When the reaction CF3C(O)CC(O)O* → CF2C(O)CC(O)O* + F* on Cu(111) is calculated with rev-vdW-DF2, the d(C–F) at the transition state for the bond being cleaved is 2.01 Å, the modulus of the imaginary harmonic frequency of the transition structure on a rigid slab is 268 cm⁻¹, the net Bader charge of the adsorbate at the transition state is -1.82 e and the ΔZPE‡ (forward) is -0.06 eV.
When the reaction CCCC(CF)O* → CCCC(C)O* + F* on Al-terminated θ-CuAl2(001) is calculated with rev-vdW-DF2 (remark: the surface itself rearranges), the d(C–F) at the transition state for the bond being cleaved is 1.82 Å, the modulus of the imaginary harmonic frequency of the transition structure on a rigid slab is 249 cm⁻¹, the net Bader charge of the adsorbate at the transition state is -4.10 e and the ΔZPE‡ (forward) is -0.04 eV.
When the F-transfer step from adsorbed CFC(O)O to the Rh(211) surface, CFC(O)O* → CC(O)O* + F* is calculated with rev-vdW-DF2, the d(C–F) at the transition state for the bond being cleaved is 1.86 Å, the modulus of the imaginary harmonic frequency of the transition structure on a rigid slab is 331 cm⁻¹, the net Bader charge of the adsorbate at the transition state is -1.11 e and the ΔZPE‡ (forward) is -0.06 eV.